Computed values

1. tetragonal B2LaMo2N [I4/mmm]: BLYP mean density of states in a window of roughly ±0.2 eV centred on E_F 0.349 states/eV per atom
2. Ga3In2As4Sb [Imm2]: M06-SX calculated direct gap E_g,dir 0.508 eV
3. orthorhombic Hf2N3Nb [Immm]: r2SCAN mean density of states in a window of roughly ±0.2 eV centred on E_F 0.289 states/eV per atom
4. YBi3O4Se2 [Amm2]: PBEsol calculated energy gap 1.45 eV
5. trigonal ordered GeS0.5SeTe0.5 [P3m1]: r²SCAN+rVV10 softest optical mode frequency at q = 0 (negative if unstable) 23.72 cm-1
6. rhombohedral LuNaPoTe [R-3m], superlattice with a 2 + 2 repeat: PBEsol relative permittivity ε_r (electronic contribution, averaged over directions) 8.660, polarization-averaged long-wavelength refractive index 2.943
7. monoclinic Ge3Sr2Zn [Cm]: PBEsol mean density of states in a window of roughly ±0.2 eV centred on E_F 0.209 states/eV per atom, arithmetic mean of the Voigt and Reuss shear moduli 28.17 GPa, VRH Young's modulus 70.36 GPa, Drude plasma energy ħω_p averaged over directions 1.737 eV, direction-averaged resistivity scaling figure of merit (ρ_0λ) 78.36 10⁻¹⁶ Ω m², Poisson's ratio (Voigt–Reuss–Hill average) 0.249
8. tetragonal Bi2BrO4Tm [P4/mmm], -1.5% isotropic strain within the (001) plane: PBEsol calculated energy gap 0.00 eV